DFT results

low-density amorphous InGaZnO4 (5.24 g/cm³), O atom (bonded to 3 In; to 4 In without the defect; 3.60 Å from the defect) at an O vacancy holding one H (charge -1; as H on metal; the missing O was bonded to 2 In and 1 Zn; nearest metals In at 1.6 Å, In at 1.8 Å, Zn at 2.2 Å, Zn at 2.6 Å and In at 3.4 Å)
functional: LAK on r2SCAN geometries
remark: such values missed their lab check; a learned potential made the glass; metals trap two of the electrons, and in HSE06 such forms are almost never as stable as charge +1
C_Q(¹⁷O): 4.47 MHz